Computed values

Si in Fd-3m, Na interstitial at the 90° Shockley partial dislocation, Burgers vector 1/6⟨112⟩, line along ⟨110⟩, glide plane (111), core structure: glide set, with the double-period reconstruction, one defect per 15.4 Å of line by r²SCAN -> nearest-neighbor distance of Na at the dislocation core, charge state +1 2.69 angstrom, net atomic charge of Na at the dislocation core from Löwdin population analysis, charge state +1 0.76 e, distance r from the core center, most stable site, charge state +1 1.9 angstrom, excess Voronoi volume, in the undecorated dislocation core, of the lowest-energy site for defect charge +1 3.4 %